Calculated properties

Crystal	Space group	Theory	Result
Fr₂RbYbF₆	Fm3̄m, No. 225	DFT-r2SCAN	nearest neighbours (Yb–F) 2.14 Å; nearest neighbours (Rb–F) 2.69 Å; nearest neighbours (Fr–F) 3.42 Å
Bi₂NpMoO₈	C2/m, No. 12	r²SCAN+U	nearest neighbours (Np–O) 1.95 Å; nearest neighbours (Mo–O) 2.02 Å; nearest neighbours (Bi–O) 2.25 Å
NaSn4(PO4)3	R3c	DFT-r2SCAN	nearest neighbours (P–O) 1.54 Å; nearest neighbours (Sn–O) 2.10 Å; nearest neighbours (Na–O) 2.59 Å
CeSeF	P4/nmm	DFT-r2SCAN	nearest neighbours (Ce–F) 2.58 Å; nearest neighbours (Ce–Se) 3.05 Å
La₄SbSe₃	Cmmm, No. 65	r²SCAN+rVV10	nearest neighbours (La–Se) 3.04 Å; nearest neighbours (La–Sb) 3.16 Å
Y₂Ir₄CuGa₃	P4̄m2, No. 115	DFT-r2SCAN	nearest neighbours (Ir–Ga) 2.42 Å; nearest neighbours (Ir–Cu) 2.50 Å; nearest neighbours (Y–Ir) 3.12 Å
Pr₂Pd₂O₅	P4₂/m, No. 84	DFT-r2SCAN	nearest neighbours (Pd–O) 2.03 Å; nearest neighbours (Pr–O) 2.35 Å
C₈H₁₂CuN₂O₈S₂	P2₁/c, No. 14	r²SCAN+rVV10	nearest neighbours (H–O) 0.98 Å; nearest neighbours (H–C) 1.08 Å; nearest neighbours (C–O) 1.25 Å; nearest neighbours (N–C) 1.31 Å; nearest neighbours (C–C) 1.36 Å; nearest neighbours (C–S) 1.70 Å